At the rev-vdW-DF2 level, a lead dopant on a silicon site (Pb_Si) in SSiTe (No. 2) (1 in 12) shows a substitution energy E_sub of 0.97 eV. According to HSE06, a neutral sulfur monovacancy (V_S) (site 2 of 3) in BeS3Se3Zn5 (No. 8) (36-atom cell) has a mean outward displacement of first-shell atoms from the defect site of -0.170 Å and a largest displacement magnitude among host-lattice atoms of 0.590 Å. At the HSE06 level, Au4InMgSc2(11-20) surface (No. 166) (7.0 Å film) shows a computed bandgap energy of 0.00 eV. At the HSE06 level, Hf4PdRh(100) surface (No. 65) (9.2 Å film) shows an average DOS within approximately ±0.2 eV of the Fermi level of 0.497 states/eV per atom. At the HISS+SOC level, AlHf2Ni2Sb(100) surface (No. 122) (10.5 Å film) shows a conduction band minimum below the vacuum level of 3.96 eV. At the r²SCAN+SOC level, RuScTa2(010) surface (No. 71) (4.5 Å film) shows a work function of 4.09 eV. According to PBEsol, neutral lanthanum on the gold site (La_Au) in Au2Cu4La3 (No. 12) (27-atom cell) has an average DOS within approximately ±0.4 eV of the Fermi level of 0.744 states/eV per atom. According to SevenNet-l3i5 (machine-learned potential), CuFeNb3 (No. 69) has a volume per atom of 16.0 Å3/atom. According to PET-OMat-S (machine-learned potential), a neutral tungsten monovacancy (V_W) (site 3 of 3) in NbS5Se3W3 (No. 156) (36-atom cell, from the pure elements) (remark: doubtful: it includes the strain energy of another functional's geometry) has a ΔEf of 4.67 eV. At the N12 level, GeNiTa(100) surface (No. 62) (9.3 Å film) shows an average DOS within approximately ±0.2 eV of the Fermi level of 0.929 states/eV per atom. At the HSE06 level, CMg2NTi4 (No. 164) shows a computed bandgap energy of 0.00 eV. According to r2SCAN, AlGaIn4P4Sb2 (No. 8) has a formation energy of -0.35 eV atom⁻¹. According to HSE06, F8LaSr2(001) surface (No. 71) (12.1 Å film) (remark: doubtful: it includes the strain energy of another functional's geometry) has a surface energy of 0.62 J m⁻². At the r²SCAN+SOC level, a tin dopant on a germanium site (Sn_Ge) in Al3Ge2Sc3Zn (No. 157) (1 in 6) shows an average DOS within approximately ±0.4 eV of the Fermi level of 0.435 states/eV per atom. At the HLE17 level, the (101) surface of ScV2Ga4 (I4/mmm) (16.0 Å film) shows an average DOS within approximately ±0.2 eV of the Fermi level of 0.774 states/eV per atom. At the PBEsol level, the (001) surface of EuNiSi2 (Cmcm) (8.0 Å film) (remark: not the ground state) shows a magnetic moment per atom of 1.70 μ_B/atom. At the optPBE-vdW level, a nickel dopant on a palladium site (Ni_Pd) in AuCuPdSc (No. 119) (1 in 8) shows an average DOS within approximately ±0.4 eV of the Fermi level of 0.395 states/eV per atom. According to HISS, Pb3Se2SnTe2(010) surface (No. 8) (11.0 Å film) has a computed bandgap energy of 1.00 eV. According to HSE06, AuBi (No. 194) (remark: doubtful: it includes the strain energy of another functional's geometry) has a formation energy of -0.03 eV atom⁻¹. According to HISS, a neutral Bi vacancy (8-fold site) in SrMnBi2 (C2) (32-atom cell) (remark: doubtful) has a computed maximum bandgap in the neighbourhood of the Fermi energy of 0.474 eV, a computed energy separation between the highest filled and lowest empty states of 0.474 eV and a total magnetic moment per cell of 1 Bohr magnetons. According to r²SCAN+D3(BJ)-ATM, O9RuSr3Zr2 (No. 123) has an average DOS within approximately ±0.4 eV of the Fermi level of 0.132 states/eV per atom, a spin polarisation near the Fermi level of -82.10 % and a largest on-site spin moment of 1.263 Bohr magnetons. At the LDA level, an aluminum dopant on an indium site (Al_In) (next to 8 In, 2 La and 2 Y) in In6LaY (No. 123) (1 in 24) shows an average DOS within approximately ±0.4 eV of the Fermi level of 0.450 states/eV per atom. According to MACE-MPA-0 (machine-learned potential), Ag2Ga2GeO6 (C2/m) has a θD from elastic constants of 363.3 K. At the r2SCAN level, a sulfur dopant on an oxygen site (S_O) in CuO (No. 131) (1 in 16) (remark: doubtful: a missing or small moment may come from starting with too little spin, or none) shows a substitution energy E_sub of 1.63 eV.